According to DFT-PBEsol, Ge2Si (space group C2/m, no. 12) has a GH of 53.62 GPa, a Young's modulus E in the Hill approximation of 130.7 GPa, an isotropic Poisson ratio (VRH) of 0.219, a Vickers hardness HV from an empirical formula of 8.096 GPa and a longitudinal wave speed cL in a polycrystal of 5.835 km s⁻¹.